amorphous In-Ga-Zn-O (In:Ga:Zn = 2:1:2), Zn atom (bonded to 4 O; 2.98 Å from the defect) at interstitial H (charge -1; as H on metal; nearest metals Ga at 1.7 Å, Ga at 1.8 Å, In at 2.7 Å, Zn at 3.0 Å and Ga at 3.3 Å) by DFT-r2SCAN (remark: such values missed their lab check; a learned potential made the glass; usually not the lowest form at this charge) => QCC C_Q for Zn-67 -29.9 MHz, quadrupole asymmetry parameter η 0.10
amorphous In-Ga-Zn-O (In:Ga:Zn = 1:1:2), Zn atom (bonded to 4 O; 3.56 Å from the defect) at interstitial H (charge -1; as H on metal; nearest metals Zn at 1.7 Å, In at 1.9 Å, Ga at 2.9 Å, Zn at 3.4 Å and Zn at 3.5 Å) by HSE06 on r²SCAN geometries (remark: such values missed their lab check; a learned potential made the glass; usually not the lowest form at this charge) => QCC C_Q for Zn-67 -21.2 MHz
amorphous Ga-Zn oxide (Ga:Zn = 1:1), Zn atom (bonded to 4 O at 1.88 to 2.13 Å), defect-free, quenched sample 1 by LAK on r²SCAN geometries (remark: such values missed their lab check; a learned potential made the glass) => QCC C_Q for Zn-67 25.9 MHz
amorphous In-Zn-O with In:Zn = 1:2, Zn atom (bonded to 5 O; 2.94 Å from the defect) at an O vacancy holding two H (charge 0; as two H on metals; the missing O was bonded to 2 In and 2 Zn; nearest metals Zn at 1.9 Å, In at 2.1 Å, In at 2.2 Å, Zn at 3.0 Å and Zn at 3.3 Å) by LAK on r²SCAN geometries (remark: such values missed their lab check; a learned potential made the glass) => QCC C_Q for Zn-67 -17.8 MHz
amorphous In-Zn-O with In:Zn = 1:3, Zn atom (bonded to 4 O; 2.87 Å from the defect) at interstitial H (charge -1; as H on metal; nearest metals Zn at 1.6 Å, Zn at 1.9 Å, In at 2.7 Å, Zn at 2.9 Å and Zn at 2.9 Å) by LAK on r²SCAN geometries (remark: such values missed their lab check; a learned potential made the glass; usually not the lowest form at this charge; includes a lasting rearrangement of the glass) => QCC C_Q for Zn-67 19.2 MHz
amorphous In-Ga-Zn oxide (In:Ga:Zn = 5:1:6), Zn atom (bonded to 4 O; to 5 O without the defect; 3.42 Å from the defect) at interstitial H (charge -1; as a hydroxyl; nearest metals Zn at 2.3 Å, In at 2.6 Å, In at 2.8 Å, Zn at 2.9 Å and In at 2.9 Å) by HSE06 on r²SCAN geometries (remark: such values missed their lab check; a learned potential made the glass; it may ionize in a larger cell; metals trap two of the electrons, and in HSE06 such forms are almost never as stable as charge +1) => QCC C_Q for Zn-67 32.7 MHz
amorphous Ga-Zn oxide (Ga:Zn = 1:2), Zn atom (bonded to 5 O; 2.59 Å from the defect) at an O vacancy (charge +2; the missing O was bonded to 4 Zn; nearest metals Zn at 2.2 Å, Zn at 2.6 Å, Zn at 3.0 Å, Ga at 3.1 Å and Zn at 3.2 Å) by DFT-r2SCAN (remark: such values missed their lab check; a learned potential made the glass) => QCC C_Q for Zn-67 23.2 MHz, quadrupole asymmetry parameter η 0.39
amorphous In-Ga-Zn-O (In:Ga:Zn = 3:1:2), Zn atom (bonded to 4 O; 3.98 Å from the defect) at an O vacancy (charge +2; the missing O was bonded to 1 In, 1 Ga and 2 Zn; nearest metals Zn at 2.0 Å, Zn at 2.3 Å, In at 2.6 Å, Ga at 2.6 Å and In at 3.3 Å) by HSE06 on r²SCAN geometries (remark: such values missed their lab check; a learned potential made the glass) => QCC C_Q for Zn-67 19.7 MHz
amorphous Ga-Zn-O with Ga:Zn = 1:5, Zn atom (neighbours O at 1.90, 1.92 and 1.94 Å; nearest metal Zn at 2.91 Å; 2.26 Å from the defect) at an O vacancy (charge +2; the missing O was bonded to 1 Ga and 3 Zn; nearest metals Zn at 2.3 Å, Zn at 2.4 Å, Ga at 2.7 Å, Zn at 2.7 Å and Zn at 3.2 Å) by DFT-r2SCAN (remark: such values missed their lab check; a learned potential made the glass) => QCC C_Q for Zn-67 50.6 MHz, quadrupole asymmetry parameter η 0.34
amorphous In-Ga-Zn-O (In:Ga:Zn = 1:3:2), Zn atom (bonded to 4 O; 3.90 Å from the defect) at an O vacancy holding one H (charge -1; as H on metal; the missing O was bonded to 1 Ga and 3 Zn; nearest metals Ga at 1.6 Å, Zn at 1.6 Å, Ga at 2.0 Å, Ga at 3.2 Å and Ga at 3.3 Å) by HSE06 on r²SCAN geometries (remark: such values missed their lab check; a learned potential made the glass; it may ionize in a larger cell; metals trap two of the electrons, and in HSE06 such forms are almost never as stable as charge +1) => QCC C_Q for Zn-67 24.9 MHz
amorphous In-Ga-Zn oxide (In:Ga:Zn = 2:1:3), Zn atom (bonded to 5 O; 2.15 Å from the defect) at an O vacancy holding two H (charge +2; as one H on metal and a hydroxyl; the missing O was bonded to 1 In and 3 Zn; nearest metals Zn at 1.7 Å, Zn at 2.2 Å, Zn at 2.2 Å, In at 2.5 Å and Zn at 3.0 Å) by LAK on r²SCAN geometries (remark: such values missed their lab check; a learned potential made the glass) => QCC C_Q for Zn-67 -24.4 MHz
amorphous In-Ga-Zn-O (In:Ga:Zn = 4:2:3), Zn atom (bonded to 4 O at 1.91 to 2.00 Å), defect-free, quenched sample 2 by HSE06 on r²SCAN geometries (remark: such values missed their lab check; a learned potential made the glass) => QCC C_Q for Zn-67 20.4 MHz
InGaZnO4 in a low-density amorphous state at 5.24 g/cm³, Zn atom (bonded to 4 O; to 5 O without the defect; 2.33 Å from the defect) at an O vacancy holding one H (charge -1; as H on metal; the missing O was bonded to 2 In and 2 Zn; nearest metals Zn at 2.1 Å, In at 2.2 Å, In at 2.3 Å, Zn at 2.3 Å and Ga at 3.4 Å) by HSE06 on r²SCAN geometries (remark: such values missed their lab check; a learned potential made the glass; it may ionize in a larger cell; metals trap two of the electrons, and in HSE06 such forms are almost never as stable as charge +1) => QCC C_Q for Zn-67 -29.3 MHz
amorphous In-Ga-Zn-O (In:Ga:Zn = 1:3:6), Zn atom (bonded to 4 O at 1.86 to 2.28 Å), defect-free, quenched sample 1 by r²SCAN with semicore states (remark: such values missed their lab check; a learned potential made the glass) => QCC C_Q for Zn-67 44.8 MHz
amorphous Ga-Zn oxide (Ga:Zn = 5:1), Zn atom (bonded to 4 O at 1.93 to 2.32 Å), defect-free, quenched sample 1 by HSE06 on r²SCAN geometries (remark: such values missed their lab check; a learned potential made the glass) => QCC C_Q for Zn-67 29.3 MHz
amorphous In-Zn oxide (In:Zn = 1:1), Zn atom (bonded to 4 O at 1.91 to 2.07 Å) (the higher in coupling of 2 such), defect-free, quenched sample 4 by LAK on r²SCAN geometries (remark: such values missed their lab check; a learned potential made the glass) => QCC C_Q for Zn-67 20.9 MHz
amorphous In-Ga-Zn-O (In:Ga:Zn = 1:1:4), Zn atom (bonded to 3 O and 1 H; to 4 O without the defect; 1.73 Å from the defect) at an O vacancy holding one H (charge +1; as H on metal; the missing O was bonded to 1 Ga and 2 Zn; nearest metals Ga at 1.7 Å, Zn at 1.9 Å, Zn at 2.9 Å, Ga at 3.4 Å and Zn at 3.4 Å) by HSE06 on r²SCAN geometries (remark: such values missed their lab check; a learned potential made the glass) => QCC C_Q for Zn-67 -15.4 MHz
amorphous In-Zn-O with In:Zn = 1:5, Zn atom (bonded to 5 O; 2.89 Å from the defect) at interstitial H (charge -1; as a hydroxyl; nearest metals Zn at 2.3 Å, Zn at 2.3 Å, Zn at 2.6 Å, Zn at 2.7 Å and Zn at 2.9 Å) by DFT-r2SCAN (remark: such values missed their lab check; a learned potential made the glass; it may ionize in a larger cell; metals trap two of the electrons, and in HSE06 such forms are almost never as stable as charge +1) => QCC C_Q for Zn-67 -19.5 MHz, quadrupole asymmetry parameter η 0.56
amorphous In-Ga-Zn oxide (In:Ga:Zn = 2:1:1), Zn atom (bonded to 3 O; 2.55 Å from the defect) at interstitial H (charge -1; as a hydroxyl; nearest metals Ga at 2.4 Å, Zn at 2.5 Å, In at 2.6 Å, Zn at 2.7 Å and Ga at 3.1 Å) by HSE06 on r²SCAN geometries (remark: such values missed their lab check; a learned potential made the glass; metals trap two of the electrons, and in HSE06 such forms are almost never as stable as charge +1; includes a lasting rearrangement of the glass) => QCC C_Q for Zn-67 33.2 MHz
amorphous In-Ga-Zn-O (In:Ga:Zn = 5:1:3), Zn atom (bonded to 4 O; 3.03 Å from the defect) at interstitial H (charge +1; as a hydroxyl; nearest metals Zn at 2.6 Å, In at 2.8 Å, Zn at 2.8 Å, In at 2.9 Å and Ga at 3.0 Å) by HSE06 on r²SCAN geometries (remark: such values missed their lab check; a learned potential made the glass; includes a lasting rearrangement of the glass) => QCC C_Q for Zn-67 23.9 MHz
amorphous In-Ga-Zn-O (In:Ga:Zn = 2:2:1), Zn atom (bonded to 4 O at 1.86 to 2.15 Å), defect-free, quenched sample 8 by HSE06 on r²SCAN geometries (remark: such values missed their lab check; a learned potential made the glass) => QCC C_Q for Zn-67 31.6 MHz
amorphous In-Ga-Zn-O (In:Ga:Zn = 1:4:1), Zn atom (bonded to 3 O; to 4 O without the defect; 3.89 Å from the defect) at an O vacancy holding two H (charge 0; as two H on metals; the missing O was bonded to 1 In and 2 Ga; nearest metals Ga at 2.1 Å, Ga at 2.4 Å, In at 2.5 Å, Ga at 2.9 Å and Ga at 3.3 Å) by HSE06 on r²SCAN geometries (remark: such values missed their lab check; a learned potential made the glass) => QCC C_Q for Zn-67 41.4 MHz